Calculations on the band of the antisymmetric C-H stretch of CH3 bonded to Si (2 modes per cell) at the reacting site after the step SiHMe3 → SiMe3* + H* on adsorbate-free Ru(0001) (1.0 nm² cell) with rev-vdW-DF2 (remark: the product may have lower forms) yield an average bond length for the stretching mode of 1.102 angstrom.
Calculations on the band of the O-H stretch of OH bonded to Si (mixed with the O-H stretch of weakly hydrogen-bonded OH bonded to Si; the lower in wavenumber of 2 such; one mode per cell) at the reacting site before the step La-O-H* + HfCl4 → La-O-HfCl3* + HCl (earlier: LaCp3 binds at O-H and loses Cp as CpH, then H2O replaces the grafted group's Cp with OH, releasing CpH (twice)) on α-cristobalite SiO2(101) surface with 4.9 single silanol groups per nm² (1.6 nm² cell) with rev-vdW-DF2 (remark: other bonds also changed, which the equation doesn't show) yield an average bond length for the stretching mode of 0.976 angstrom.
Calculations on the band of the symmetric Ge-H stretch of GeH3 bonded to Ge (2 modes per cell) at the reacting site after the step Ge2H6(g) → GeH3* + GeH3* (at two bonded surface atoms (bare Ge and bare Ge)) on otherwise H-covered Si(110) (1.3 nm² cell) with r²SCAN+rVV10 (remark: the product may have lower forms) yield an average bond length for the stretching mode of 1.532 angstrom and an axial component of the bond's Cartesian interatomic force constant of 15.5 eV/Å².